First-principles data

cubic BaF<sub>2</sub> was studied in an estimate of Ce³⁺'s light (r2SCAN+U ΔSCF and a learned potential's force constants, scaled to measurement), where its estimated Ce³⁺ 5d→4f emission energy equals 4.07 eV.